Computed values

| Formula | Space group | Case | Method | Result |
|---|---|---|---|---|
| K3Tc4O12 | Im-3m | - | r2SCAN+rVV10 | magnetization M 0.0 Bohr magnetons per atom |
| Pt5Se4 | P21/c | (001) surface | r2SCAN meta-GGA | surface energy σ 0.5 J/m² |
| monoclinic La8Cu7O19 | C2/c | - | r2SCAN+U | ΔE_f -2.5 eV per atom |
| orthorhombic NaNiO2 | Pmmn | - | r2SCAN+U | wavenumber of the softest optical mode at Γ across the two spin configurations -69 cm^-1 |
| tetragonal Li4Pd | I4/m | - | r2SCAN meta-GGA | ρ_calc 2.69 g/cc; energy relative to competing phases 20 meV per atom; E_coh 2.28 eV per atom; Fermi-level density of states 0.33 per eV per atom |
| ZrMoC2 | R-3m | - | GGA-PBEsol | magnetization M 0.0 Bohr magnetons per atom |
| cubic W3Tc | Fm-3m | (221) surface | r2SCAN meta-GGA | surface energy σ 3.5 J/m² |
| trigonal Ti5B4C3 | P-3m1 | - | r2SCAN meta-GGA | magnetization M 0.0 Bohr magnetons per atom |
| orthorhombic Zr3GaO | Cmcm | - | r2SCAN meta-GGA | magnetization M 0.0 Bohr magnetons per atom |
| orthorhombic KNaMg2H2F4 | Cmmm | - | the Bethe-Salpeter equation (on r2SCAN's bands) | lowest singlet exciton binding energy from the Bethe–Salpeter equation 1.310 eV; splitting between the lowest singlet and the lowest bright exciton 74 meV; energy spacing from the lowest singlet exciton (S_1) to the first nondark one 74 meV; first bright exciton's total oscillator strength 4.37 per nm³; oscillator strength f of the lowest-energy bright exciton, maximized over light polarization 13.1 per nm³; singlet–triplet exchange splitting of the lowest exciton 715.3 meV |
| ScV3O9 | C2/c | - | r2SCAN+rVV10 | ρ_calc 2.73 g/cc; energy relative to competing phases 21 meV per atom; E_coh 6.21 eV per atom |
| triclinic Y11AlF36 | P1 | - | r2SCAN meta-GGA | ΔE_f -4.4 eV per atom |
| monoclinic AgGeSbSe3 | P2_1/c | - | r2SCAN meta-GGA | ΔE_f -0.2 eV per atom |
| trigonal CsCoGe2O6 | P-31m | temperature: 300, mass of: Ge, mass: 55.0 | Boltzmann equation in r2SCAN+U, with Ge's mass set to 55 | κ_l,avg (300 K, BTE, r2SCAN+U, mass of one element modified) 16.38 W m-1 K-1; average isotopically pure lattice thermal conductivity at 300 K (BTE, r2SCAN+U, atomic mass of one element modified) 17.09 W m-1 K-1; average phonon linewidth-to-frequency ratio at 300 K from the r2SCAN+U Boltzmann transport equation with the mass of one element modified 0.96 %; fraction of κ_L due to wave-like tunneling at 300 K from the r2SCAN+U Boltzmann transport equation with one element's atomic mass altered 1.65 %; τ_4ph⁻¹/τ_tot⁻¹ of heat-carrying modes (300 K, BTE, r²SCAN+U, modified mass for one element) 7.1 %; κ-weighted median phonon MFP at 300 K with mass substitution on one element (Boltzmann transport, r2SCAN with Hubbard U) 31.3 nm |
| CuSi4O8N2Cl | P21/m | - | r2SCAN+rVV10 | ρ_calc 2.51 g/cc; energy relative to competing phases 74 meV per atom; E_coh 5.87 eV per atom |
| tetragonal OsBeGe | I4mm | - | r2SCAN meta-GGA | shear modulus G 174 GPa; elastic modulus (E) 416 GPa |